Nb3WIr4 in #47, neutral missing W atom (VW), W-rich conditions by r2SCAN => unrelaxed formation energy 2.64 eV, change of net moment 0.0 μB